r2SCAN+rVV10 predicts that PdNi2Al3 (P4/mmm) has a density of electronic states g(E) within roughly 0.2 eV on either side of the Fermi level of 0.378 states/eV per atom.
WC gives the (100) surface of CaFe2SiP (I4mm) (7.7 Å film) a density of electronic states g(E) within roughly 0.2 eV on either side of the Fermi level of 0.808 states/eV per atom, a spin polarization near the Fermi level of -32.21 % and a maximum spin magnetic moment on a single atom of 1.750 μ_B.
HSE gives a (100)-oriented surface of orthorhombic Co₃Si (Pmmn, no. 59) (5.9 Å slab) a density of electronic states g(E) within roughly 0.2 eV on either side of the Fermi level of 0.230 states/eV per atom, a spin polarization near the Fermi level of 23.46 % and a maximum spin magnetic moment on a single atom of 1.978 μ_B.
HSE predicts that tetragonal MgScZr₂ (P4mm, no. 99) has a density of electronic states g(E) within roughly 0.2 eV on either side of the Fermi level of 0.839 states/eV per atom and a mean Fermi velocity ⟨vF⟩ of 2.381 10⁵ m/s.
r²SCAN predicts that a (110)-oriented surface of tetragonal Sc₅Bi₄Se (I4/mmm, no. 139) (11.7 Å slab) has a density of electronic states g(E) within roughly 0.2 eV on either side of the Fermi level of 0.280 states/eV per atom.
HSE predicts that a (100)-oriented surface of tetragonal Ru₂CuAl₃ (P4/nmm, no. 129) (6.3 Å slab) has a density of electronic states g(E) within roughly 0.2 eV on either side of the Fermi level of 0.346 states/eV per atom.
r²SCAN gives tetragonal Mg₂ZrTi (P4mm, no. 99) a density of electronic states g(E) within roughly 0.2 eV on either side of the Fermi level of 0.564 states/eV per atom and a mean Fermi velocity ⟨vF⟩ of 3.443 10⁵ m/s.
HSE gives a (112̄0)-oriented surface of rhombohedral BaPdZnAl (R3m, no. 160) (10.9 Å slab) a density of electronic states g(E) within roughly 0.2 eV on either side of the Fermi level of 0.548 states/eV per atom.
GGA-PBEsol predicts that a (001)-oriented surface of orthorhombic SrIrIn₂ (Cmcm, no. 63) (12.1 Å slab) has a density of electronic states g(E) within roughly 0.2 eV on either side of the Fermi level of 0.575 states/eV per atom.
DFT-LDA predicts that a (110)-oriented surface of monoclinic Cu₇Al₃ (C2/m, no. 12) (3.6 Å slab) has a density of electronic states g(E) within roughly 0.2 eV on either side of the Fermi level of 0.463 states/eV per atom.
optB88-vdW predicts that a (110)-oriented surface of cubic HfZrRuRh (F4̄3m, no. 216) (6.9 Å slab) (remark: doubtful) has a density of electronic states g(E) within roughly 0.2 eV on either side of the Fermi level of 0.621 states/eV per atom.
HSE gives a (101̄0)-oriented surface of trigonal Fe₂Co₃Ge (P3̄m1, no. 164) (10.3 Å slab) a density of electronic states g(E) within roughly 0.2 eV on either side of the Fermi level of 0.159 states/eV per atom, a spin polarization near the Fermi level of 65.52 % and a maximum spin magnetic moment on a single atom of 3.417 μ_B.
vdW-DF3-opt1 predicts that the (10-11) surface of MoPd4 (R-3m) (9.5 Å film) (remark: doubtful) has a density of electronic states g(E) within roughly 0.2 eV on either side of the Fermi level of 1.340 states/eV per atom.
GGA-PBEsol gives orthorhombic In₂NAs (Pmc2₁, no. 26) a density of electronic states g(E) within roughly 0.2 eV on either side of the Fermi level of 0.072 states/eV per atom.
r²SCAN gives a (010)-oriented surface of monoclinic Co₂Hf₃Ge₄ (C2/m, no. 12) (7.9 Å slab) a density of electronic states g(E) within roughly 0.2 eV on either side of the Fermi level of 0.454 states/eV per atom, a spin polarization near the Fermi level of -13.39 % and a maximum spin magnetic moment on a single atom of 1.400 μ_B.
HSE predicts that the (100) surface of TiV5 (Cmmm) (8.6 Å film) has a density of electronic states g(E) within roughly 0.2 eV on either side of the Fermi level of 0.901 states/eV per atom.